the gas-phase insertion Pt(MeCp)(CH3)3 + SiHCl → Pt(SiHClCH3)(MeCp)(CH3)2 was studied in transition-state theory with Eckart tunneling on ωB97M-V//ωB97X-D3(BJ) (remark: this method missed its lab check on rates; may be far slower at low pressure), where its log10 of the rate constant in cm³ molecule⁻¹ s⁻¹ (100 °C, high-pressure limit) equals -19.2, its log10 of the rate constant in cm³ molecule⁻¹ s⁻¹ (200 °C, high-pressure limit) equals -18.4, its log10 of the rate constant in cm³ molecule⁻¹ s⁻¹ (300 °C, high-pressure limit) equals -17.9 and its log10 of the rate constant in cm³ molecule⁻¹ s⁻¹ (400 °C, high-pressure limit) equals -17.5.